[TASK] interstitial H atom in the vicinity of the a-HfO2/a-SiO2 interface, 5.5 Å into the amorphous HfO2 from interface 2, bonded to 1 O at charge +2, bonded to 3 Hf at charge -1 (remark: one site in one model; shallow levels aren't counted): stable charge state at the VBM of amorphous HfO2 = 1 e, charge state of lowest formation energy at the conduction band minimum of amorphous HfO2 = -1 e